Mg substituting for In near the a-Al2O3/a-In3GaZn2O8 interface, 2.4 Å into the amorphous In3GaZn2O8 from interface 1; hybrid DFT (HSE06) (remark: one site in one model; shallow levels aren't counted; includes a wider rearrangement of the stack); stable charge state q at EF = EV (amorphous In3GaZn2O8) 1 e; stable defect charge for the Fermi level at the bottom of the conduction band of amorphous In3GaZn2O8 -1 e
*HN(CH3)2 → *CH3NHCH2 + *H over Ru(0001); optB88-vdW//rev-vdW-DF2 (remark: the same calculation in rev-vdW-DF2 missed its lab check); activation barrier relative to the adsorbed reactant 0.75 eV; transition-state energy referenced to the vapor-phase reactant -0.69 eV
slab model of the orthorhombic Pca21 HfO2 (010) surface (free-standing, 6 cation layers), polar axis c, at +3% biaxial strain, bare; HSE06 on r2SCAN+rVV10 geometries (remark: not checked against measurements; it may have no barrier to the lower form; only metastable); surface energy σ (mean of both faces, relative to the equally strained crystal) 1.78 J m-2; relative energy (unstrained monoclinic P21/c bulk taken as zero) 654.9 meV per cation; unsigned vacuum potential jump ΔV_vac between opposite faces 0.00 eV
polar orthorhombic (Pca21) ZrO2 with Cd on 6.25% of the cation sites and compensating vacancies on 3.12% of the O sites, stress-free, one quasi-random Zr30Cd2O62 cell, single domain, axis 1 the long one and 3 along the polarization as counted from fluorite; DFT-LDA (remark: not checked against measurements); elastic stiffness coefficient c11 (Voigt notation) 361 GPa; elastic stiffness coefficient c22 (Voigt notation) 357 GPa; elastic stiffness coefficient c33 (Voigt notation) 358 GPa; elastic stiffness coefficient c23 (Voigt notation) 131 GPa; elastic stiffness coefficient c13 (Voigt notation) 130 GPa; elastic stiffness coefficient c12 (Voigt notation) 157 GPa
bond scission in adsorbed AlH2(N(CH3)3) yielding the adsorbates AlH2 and N(CH3)3 on the Rh(111) facet; r2SCAN+rVV10//rev-vdW-DF2 (remark: the same calculation in rev-vdW-DF2 missed its lab check; the slab's lower magnetic state isn't used); activation barrier relative to the adsorbed reactant 1.37 eV
W(110) (clean surface), reaction AlMe3 → C3H8Al* + H* (by C-H scission; AlMe3 = trimethylaluminium), 1.13 nm² cell, gas at 10 Pa; transition-state theory on optB88-vdW//r2SCAN+rVV10 (remark: r2SCAN+rVV10 missed its lab check on sticking probabilities; a lower path may exist; with estimated vibrations); kB T² d ln k/dT for the reaction from the adsorbed state at 250 °C 0.45 eV; log10 of the surface reaction rate constant relative to the adsorbed state, k in s⁻¹, T = 250 °C 9.3; lg(k_rev/s⁻¹), T = 250 °C 4.0; log10 of the reaction probability per surface collision at 250 °C 0.0
wurtzite ZnO containing 25 at.% cadmium relative to total cations, (0001) film at -1% biaxial strain, one quasi-random Zn36Cd12O48 cell, single domain; DFT-LDA (remark: the same calculation in r2SCAN+rVV10 missed its lab check; the gap is narrow, which makes responses unsure); effective thin-film piezoelectric coefficient d33,f (substrate-clamped, along the surface normal) 5.96 pm/V
bare anatase TiO2(101) slab, ordered monolayer of the thiol C8H18S (R-SH → RS* + H*, R = octyl, H* on a surface anion); optB88-vdW on rev-vdW-DF2 geometries (remark: not checked against measurements; a small difference, which magnifies errors; at one density or more, protons moved, so the layer isn't quite the equation's product); energy change per molecule added on taking the packing density from 2.58 to 3.45 per nm² (negative if energy is released) -1.6 eV; energy change per molecule added on taking the packing density from 3.45 to 5.17 per nm² (negative if energy is released) -1.7 eV
In2O3:Cl (Ia-3, 4.17% of O sites, [Cl] = 1.9×10²¹ cm⁻³), periodic array of neutral dopants, at the undoped r2SCAN lattice, no spin-orbit coupling; TASK on r2SCAN geometries (remark: not checked against measurements); shift of the valence band maximum on doping, referenced to the host atomic cores -0.061 eV; valence-band-edge spectral weight after doping 94 %; Cl contribution to the valence band maximum 1.5 %; doping-induced conduction band edge shift (aligned at the host cores) -0.093 eV; Bloch spectral weight of the CB edge 97 %; Cl-projected weight of the conduction-band edge 1.7 %
non-crystalline Ga-Zn oxide of metal composition Ga:Zn = 2:1, O atom (bonded to 2 Ga and 1 Zn; 2.64 Å from the defect) at interstitial H (charge +1; as a hydroxyl; nearest metals Ga at 2.4 Å, Zn at 2.5 Å, Ga at 2.7 Å, Ga at 2.8 Å and Zn at 2.8 Å); LAK on r2SCAN geometries (remark: such values missed their lab check; a learned potential made the glass); electric quadrupole coupling constant C_Q of the O-17 nucleus 5.18 MHz
the reaction AlCpI2* → AlCpI* + I* on Al/Sc-terminated Al3Sc(111); harmonic transition-state theory on r2SCAN+rVV10//rev-vdW-DF2 (remark: the same calculation in rev-vdW-DF2 missed its lab check on barriers); log10 kf(200 °C) in s⁻¹ 11.2; log10 kf(300 °C) in s⁻¹ 11.5; log10 kf(400 °C) in s⁻¹ 11.6; log₁₀(k_−1/s⁻¹), reverse step, per site with θ = 1 for each reacting adsorbate, T = 300 °C 9.7; log10 of the reactive sticking probability at 300 °C 0.0
orthorhombic Sb2Se3 [Pnma], H on Se's site, on the 4c site with 3 Sb neighbours at a mean 2.87 Å, in the growth that favours it most, with chemical potentials relative to the elements of -0.71 eV for H and -0.48 eV for Se; r2SCAN+rVV10 with HSE06 band edges (remark: not checked against measurements); formation energy (charge +1, Fermi level at VBM) 0.81 eV; formation energy (charge 0, Fermi level at VBM) 1.89 eV; formation energy (charge -1, Fermi level at VBM) 2.77 eV; defect formation energy with EF halfway between the VBM and CBM 1.52 eV
α-Al2O3 [R-3c], Ir on Al's site, net spin 1 μB at charge -3 and 0 μB at charge -4; DD-r2SCAN (remark: one charge is never the lowest (negative U); an unsure charge correction; such values missed their lab check); reorganisation energy λ for q = -3, starting at the q = -4 equilibrium geometry 2.08 eV; reorganisation energy λ for q = -4, starting at the q = -3 equilibrium geometry 1.92 eV
free-standing (-101) slab of monoclinic (P21/c) ZrO2 with 8 cation layers, with 1 × (O added as a peroxide) on each face per 35 Å² cell; r2SCAN+rVV10 (remark: not checked against measurements); mean cation Bader charge QB in cation layer 1 from the higher-vacuum-level side 2.61 e; mean cation Bader charge QB in cation layer 2 from the higher-vacuum-level side 2.68 e; mean cation Bader charge QB in cation layer 3 from the higher-vacuum-level side 2.67 e; mean cation Bader charge QB in cation layer 4 from the higher-vacuum-level side 2.68 e; mean cation Bader charge QB in cation layer 5 from the higher-vacuum-level side 2.67 e; mean cation Bader charge QB in cation layer 6 from the higher-vacuum-level side 2.67 e
3C-CSi [F-43m], boron interstitial defect (B_{i}); HSE06 + a hydrogenic model with r2SCAN's band mass (remark: a lower state may be missing; this method missed its lab check); (+/0) CTL above the VBM 2.19 eV; (+/0) CTL below the CBM 0.04 eV
gaseous Ru(EtCp)(dmpd), name: (2,4-dimethylpentadienyl)(ethylcyclopentadienyl)ruthenium (DER); r2SCAN-D4//ωB97X-D3(BJ) (remark: not checked against measurements); vertical IP 6.88 eV; IE_ad 6.43 eV